harmonic transition-state theory on optB88-vdW//rev-vdW-DF2 run on elementary step Mo(HF)NF5* → MoNF5* + HF* on the Mo/N termination of β-Mo2N(001) (remark: the same calculation in rev-vdW-DF2 missed its lab check on barriers; no saddle, as the path falls straight to the products; a reactant or product has no intact minimum) finished: 300 °C reverse rate constant per site at unit coverages, log10(k/s⁻¹) = 7.8
r2SCAN+rVV10//rev-vdW-DF2 run on reaction AlH(CH3)2* → AlH(CH3)* + CH3* on Al/Ni-terminated NiAl(110) precovered with 8.5 CO per nm², 0.94 nm² cell (remark: the same calculation in rev-vdW-DF2 missed its lab check on clean surfaces' barriers) finished: reaction barrier measured from the adsorbed reactant = 0.54 eV
r2SCAN+rVV10//rev-vdW-DF2 run on platinum dialuminide (PtAl2) (space group Fm-3m, cubic), (311)-oriented surface, outer planes as cut: Al/Al/Pt/Al at depths of 0.0/0.9/1.3/1.8 Å (remark: not checked against measurements) finished: surface energy per unit area (at mid-range chemical potentials) = 1.71 J m⁻²
r2SCAN+rVV10 run on one ruthenium atom on an unsupported hexagonal BN monolayer with a 21.8° tilt boundary of five- and seven-membered rings, with B-B bonds, at the transition state for passing through finished: E_def(sheet) = 6.53 eV
r2SCAN-D4//ωB97X-D3(BJ) run on prereactive complex in the gas-phase abstraction reaction of Zn(CH3)2 with CH3 forming Zn(CH2)(CH3) and CH4, doublet (remark: not checked against measurements) finished: ΔH_298 with respect to the isolated reactants = -12.8 kJ/mol
r2SCAN+rVV10 run on O-terminated TiN(111) with 1 ML O on the sites of the next N layer and H on 1/3 of the O atoms, acetic acid adsorbed, 0.93 nm² cell (remark: not checked against measurements) finished: molecular adsorption energy, E(surface + molecule) − E(surface) − E(molecule) = -0.96 eV
r2SCAN+rVV10 run on Sc-doped wurtzite GaN with Sc on 41.7% of cation sites, (0001) film at +2% biaxial strain, one quasi-random Ga28Sc20N48 cell (remark: not checked against measurements) finished: longitudinal sound velocity v33^D = 6.62 km/s
RPBE//r2SCAN+rVV10 run on fluorinated m-HfO2(-111) with 18.3 F/nm², ligand transfer F* + AlCl(CH3)2 → CH3* + AlFCl(CH3), which hands CH3 to a top Hf atom (originally bonded to 5 F and 3 O; already with 1 CH3 in place of as many F), 1.31 nm² cell (remark: r2SCAN+rVV10 missed its lab check on barriers; a higher saddle may lie on the way; a lower path may exist; a surface atom is also pulled from its site; the barrier may be largely the molecule's release from another site; the product has a lower form; the starting surface has a lower form; the surface is metastable, as it has a lower form; this method's largest rise lies between other states) finished: highest overall barrier between any state and a later state, with the desorption step counted = 0.77 eV
ωB97X-D3(BJ) run on gaseous SiH(CH2)(CH3)2 finished: electric dipole moment = 0.62 D
r2SCAN ΔSCF on r2SCAN+rVV10 geometries run on bare (0001) surface of α-Al2O3, C atom (in C3H8N; bonded to 2 H, N and C) of the adsorbed product of the step Hf(NEtMe)4 → Hf(NEtMe)3* + NEtMe*, coverage 0.73 per nm² (remark: not checked against measurements; the product may have lower forms) finished: C 1s binding energy shift relative to C bonded to 2 H, N and C in gas-phase Hf(NEtMe)4 = -1.31 eV, initial-state part of the C 1s shift (relative to C bonded to 2 H, N and C in gaseous Hf(NEtMe)4) = -0.63 eV, final-state (screening) part of the C 1s shift (relative to C bonded to 2 H, N and C in gaseous Hf(NEtMe)4) = -0.68 eV
DD-RSH-CAM run on In3AlAs4 (space group P-43m), Zn on Al's site, an ordered alloy finished: Zn–As nearest-neighbour bond length for charge -1 = 2.48 Å, magnitude of the Zn displacement from its lattice site for defect charge -1 = 0.01 Å
scalar-relativistic CCSD(T) run on an isolated pair of neutral P and Ca atoms, lowest electronic state found, relative to the separate atoms (remark: not checked against measurements) finished: V(r = 0.15 Å) = 10548.7 eV, V(r = 0.2 Å) = 6049.2 eV, V(r = 0.25 Å) = 3834.8 eV, V(r = 0.3 Å) = 2645.2 eV, V(r = 0.35 Å) = 1846.1 eV, V(r = 0.4 Å) = 1303.3 eV
r²SCAN run on H interstitial in amorphous In-Ga-Zn-O (In:Ga:Zn = 1:1:4), Fermi level at the conduction band minimum, against ½H2 (remark: a learned potential made the glass; the activation energy is too high, to judge by measurements) finished: sample-to-sample σ of the lowest-site formation energy plus long-range migration barrier, q = +1 = 0.10 eV
ωB97M-V/SMD//B3LYP-D4 run on second TS in the aqueous Si-N bond-breaking reaction between HF and the Si(NH2)3-NHSi(CH3)3 cluster model of SiCN, 3 further explicit waters, etchant at 1 mol/L, associative path; at this point: H transfer finished: Wiberg bond index of the Si–N bond to the leaving group = 0.59, IAO charge on the central Si atom = 1.77 e, charge of the departing N atom in the intrinsic atomic orbital basis = -1.02 e
r2SCAN+rVV10//rev-vdW-DF2 run on the reaction CH2C* + O* → CHC* + OH* on Mo(321) (remark: the same calculation in rev-vdW-DF2 missed its lab check) finished: barrier height from the separately adsorbed reactants = 1.36 eV
ωB97M-V//ωB97X-D3(BJ) run on the gas-phase reaction RuCp2 + SiH(OSiH3)3 → RuHCp + Si(OSiH3)3(cyclo[CHCHCHCHCH]), second reactant: a molecular model of a hydride; surface modeled: silica (remark: not checked against measurements) finished: enthalpy of the singlet transition state for step 1 of 2 relative to the separated reactants at 298 K = 134.5 kJ/mol
B2GP-PLYP-D3(BJ)//ωB97X-D3(BJ) run on gas-phase dissociative ionization e⁻ + Mo(CO)(CNMe) → Mo(CO)⁺ + CNMe + 2 e⁻, CNMe: methyl isocyanide (remark: not checked against measurements; a ground state's spin is unsure) finished: thermochemical reaction threshold ΔE(0 K) = 8.34 eV
HSE06 on r2SCAN geometries run on amorphous In-Ga-Zn oxide (In:Ga:Zn = 2:1:2), Zn atom (bonded to 3 O; 3.60 Å from the defect) at interstitial H (charge -1; as a hydroxyl; nearest metals In at 2.6 Å, Zn at 2.7 Å, In at 2.7 Å, In at 2.7 Å and In at 2.8 Å) (remark: such values missed their lab check; a learned potential made the glass; it may ionize in a larger cell; metals trap two of the electrons, and in HSE06 such forms are almost never as stable as charge +1; includes a lasting rearrangement of the glass) finished: QCC C_Q for Zn-67 = 55.4 MHz
r2SCAN + Boltzmann transport with a constant mean free path run on SrNiIn4 (space group Cmcm, orthorhombic), r2SCAN structure, axes a < c < b (remark: not checked against measurements) finished: Δρ⊥/ρ0 (orbital, averaged over three axes, Bλ = 100 T·nm) = 3.8 %, Δρ⊥/ρ0 (orbital, averaged over three axes, Bλ = 1000 T·nm) = 71 %, three-axis-averaged longitudinal orbital magnetoresistance at Bλ = 100 T·nm = 1.6 %, three-axis-averaged longitudinal orbital magnetoresistance at Bλ = 1000 T·nm = 22 %
RPBE//r2SCAN+rVV10 run on amorphous Si3N4 with 4.3 NH2 and 4.3 NH per nm², etch step (*N)2SiF2 + HF(g) + H2O(g) → (*N)SiF3 + *NH + H2O(g) (HF breaking the Si-N back bond, with H2O as the proton's relay; once the site has reacted with 1 HF), at the Si that starts bonded to F at 1.59, F at 1.61, N at 1.73 and N at 1.75 Å, whose 1.73 Å bond breaks, 1.16 nm² cell (remark: not checked against measurements; its edge-sharing tetrahedra may be unusually reactive; one patch of a glass that a learned potential made; one site of one small amorphous model; the surface is metastable, as it has a lower form) finished: reaction energy ΔEr (free reactants → free products) = 0.42 eV, energy change on forming the adsorbed products from the separated reactants = 0.23 eV
r²SCAN run on ordered Hf0.5Zr0.5O2 (space group Pc, monoclinic), Al–C defect pair (Al_Zr–C_O), polar orthorhombic phase, Hf and Zr in alternate (001) planes, charge +3, on the O site with 2 Zr at 2.04 to 2.16 Å and 1 Hf at 2.13 Å (remark: such values missed their lab check) finished: initial-state ΔBE(O 1s) vs. defect-free crystal (single atom at r = 1.9 Å from defect center) = 2.77 eV, initial-state ΔBE(O 1s) vs. defect-free crystal (single atom at r = 2.0 Å from defect center) = 2.33 eV, initial-state ΔBE(O 1s) vs. defect-free crystal (single atom at r = 2.3 Å from defect center) = 0.34 eV, initial-state O 1s core-level binding-energy shift relative to the perfect crystal, averaged over 2 atoms 2.4 Å from the defect center = 0.31 eV, initial-state ΔBE(O 1s) vs. defect-free crystal (single atom at r = 2.6 Å from defect center) = 0.52 eV, initial-state ΔBE(O 1s) vs. defect-free crystal (single atom at r = 2.9 Å from defect center) = 0.59 eV
ωB97X-D3(BJ) run on gaseous Al(CH2Ph)Cl2, name: (benzyl)dichloroaluminium finished: central atom–ligand distance d(Al–C) = 1.933 Å, central atom–ligand distance d(Al–Cl) = 2.085 Å, C–Al–Cl interatomic angle = 121 degrees, ∠Cl–Al–Cl = 118 degrees
DD-PBE0 on r2SCAN geometries run on an extra Al atom in amorphous Y2Si2O7, charge +3, Fermi level at mid-gap, mean over cells' lowest sites (remark: not checked against measurements; a learned potential made the glass) finished: E_sol vs. isolated Al atom = -7.77 eV
HSE06-D3(BJ)//r2SCAN+rVV10 run on a-SiO2 with a surface OH coverage of 4.1 per nm², reaction [C4H9O3P]H* + Ru(EtCp)(dmpd) → [C4H9O3P]Ru(EtCp)* + Hdmpd (Ru(EtCp)(dmpd) = (2,4-dimethylpentadienyl)(ethylcyclopentadienyl)ruthenium) at a full inhibitor layer of butylphosphonic acid (bound by BuPO3H2 + OH* → PC4H10O3* + H2O; 3.4 per nm²), 1.45 nm² cell (remark: not checked against measurements; a higher saddle may lie on the way; an unconfirmed saddle; one patch of a glass that a learned potential made; the slab has a lower form) finished: ΔETS (vs. separated reactants) = 0.88 eV, ETS − EIS, with the adsorbed state as initial state (IS) = 1.74 eV